compound  system  functional  remark  binding energy of the occupied level numbered 1 from the HOMO, degenerate sets counted once [eV]  binding energy of the occupied level numbered 2 from the HOMO, degenerate sets counted once [eV]  binding energy of the occupied level numbered 3 from the HOMO, degenerate sets counted once [eV]  binding energy of the occupied level numbered 4 from the HOMO, degenerate sets counted once [eV]  binding energy of the occupied level numbered 5 from the HOMO, degenerate sets counted once [eV]
gaseous OsH3  name: osmium trihydride  G0W0@ωB97X-D3(BJ)//ωB97X-D3(BJ)  not checked against measurements  8.3  8.8  9.5  12.1  12.8